With r2SCAN+rVV10, we obtain for one Hf atom on unsupported perfect graphene (at the highest point of the minimum-energy path through the sheet) (remark: the spin state depends on the k-mesh) a Hirshfeld-partitioned spin magnetization on Hf of 0.14 Bohr magnetons and a total magnetization of 2 Bohr magnetons.